DFT results

Within RPBE, Cu diffusion along the Σ3 (112)[1-10] symmetric tilt grain boundary in fcc Al (remark: the same calculation in r2SCAN missed its lab check; may depend on the cell's width) is found to have a minimum activation energy over directions, referenced to bulk diffusion of -0.48 eV and an activation energy of the triple product sδD_gb minus that of bulk diffusion (easiest direction) of -0.67 eV.
Within RPBE, Ag diffusion along the Σ9 (221)[1-10] symmetric tilt grain boundary in fcc Au (remark: the same calculation in r2SCAN missed its lab check; may depend on the cell's width) is found to have a minimum activation energy over directions, referenced to bulk diffusion of -0.08 eV and an activation energy of the triple product sδD_gb minus that of bulk diffusion (easiest direction) of -0.11 eV.
grain boundary diffusion of O in bcc Mo along the Σ5(210)[001] symmetric tilt boundary was studied in RPBE (remark: the same calculation in r2SCAN missed its lab check; the saddle lies below the minimum in this method, so it's no true barrier), where its minimum activation energy over directions, referenced to bulk diffusion equals 0.83 eV and its activation energy of the triple product sδD_gb minus that of bulk diffusion (easiest direction) equals -1.69 eV.
Within r²SCAN, Cd diffusion along the Σ5 (210)[001] symmetric tilt grain boundary in fcc Cu (remark: this method missed its lab check; may depend on the cell's width) is found to have a minimum activation energy over directions, referenced to bulk diffusion of -0.33 eV and an activation energy of the triple product sδD_gb minus that of bulk diffusion (easiest direction) of -1.18 eV.
Cu diffusing along the (10-12)[1-210] STGB of hcp Ru was studied in r²SCAN (remark: this method missed its lab check; may depend on the cell's width), where its minimum activation energy over directions, referenced to bulk diffusion equals -1.09 eV and its activation energy of the triple product sδD_gb minus that of bulk diffusion (easiest direction) equals -1.66 eV.
diffusion of tellurium atoms along the Σ9 coincidence-site-lattice symmetric tilt boundary (221)[1-10] in fcc silver was studied in GGA-PBEsol (remark: the same calculation in r2SCAN missed its lab check; may depend on the cell's width), where its minimum activation energy over directions, referenced to bulk diffusion equals -0.78 eV and its activation energy of the triple product sδD_gb minus that of bulk diffusion (easiest direction) equals -1.13 eV.
O diffusion along the coincidence interface of Mo(110) with Ta-terminated WC-type TaN(0001) (commensurate 15:14 interface supercell, rotated 0.4°, TaN strained 1.4%/-0.7%) was studied in GGA-PBEsol (remark: the same calculation in r2SCAN missed its lab check; an idealized interface; the saddle lies below the minimum in this method, so it's no true barrier), where its minimum activation energy over directions, referenced to bulk diffusion equals 1.81 eV and its activation energy of the triple product sδD_gb minus that of bulk diffusion (easiest direction) equals -0.63 eV.